compound & space group & functional & lowest optical phonon at the zone centre (negative if imaginary) [cm⁻¹] \\
\hline
rhombohedral BaNa4As2 & R-3m & vdW-DF-cx & 65.12 \\